Calculated properties

gaseous InMe2(NEt2) | PBE0-D3(BJ) | dipole moment 0.67 D | HOMO energy -5.63 eV | calculated HOMO-LUMO gap 5.06 eV | zero-point energy 548.3 kJ/mol | standard entropy at 298 K 487 J/(mol K) | harmonic wavenumber of the strongest infrared band 2985 cm-1
pair of neutral B and S atoms in vacuum, lowest electronic state found, positive if the S end is positive | scalar-relativistic r²SCAN | dipole moment (0.7 Å apart) -1.26 D | dipole moment (0.8 Å apart) 1.70 D | dipole moment (0.9 Å apart) 1.23 D | dipole moment (1 Å apart) 0.88 D | dipole moment (1.1 Å apart) 0.62 D | dipole moment (1.2 Å apart) 0.36 D
gaseous InCl3, name: indium trichloride | ωB97M-V without VV10//ωB97X-D3(BJ) | dipole moment 0.01 D
gaseous Ni(C2H4)(CO)3 | PBE0-D3(BJ) | dipole moment 1.85 D | HOMO energy -7.04 eV | calculated HOMO-LUMO gap 6.06 eV | zero-point energy 205.3 kJ/mol | standard entropy at 298 K 430 J/(mol K) | harmonic wavenumber of the strongest infrared band 2124 cm-1
gaseous CF2I2, name: difluorodiiodomethane | ωB97M-V without VV10//ωB97X-D3(BJ) | dipole moment 0.95 D
an isolated pair of neutral Mg and Os atoms, lowest electronic state found, positive if the Os end is positive | scalar-relativistic r²SCAN | dipole moment (0.6 Å apart) 3.11 D | dipole moment (0.7 Å apart) 0.58 D | dipole moment (0.8 Å apart) 0.26 D | dipole moment (0.9 Å apart) -1.11 D | dipole moment (1 Å apart) -1.95 D | dipole moment (1.1 Å apart) -1.93 D
pair of neutral Br and Sn atoms in vacuum, lowest electronic state found, positive if the Sn end is positive | scalar-relativistic r²SCAN | dipole moment (0.7 Å apart) -3.13 D | dipole moment (0.8 Å apart) -2.98 D | dipole moment (0.9 Å apart) -2.50 D | dipole moment (1 Å apart) -2.39 D | dipole moment (1.1 Å apart) -2.47 D | dipole moment (1.2 Å apart) -2.59 D
gaseous VO(OiPr), name: isopropoxooxovanadium | ωB97M-V without VV10//ωB97X-D3(BJ) | dipole moment 3.15 D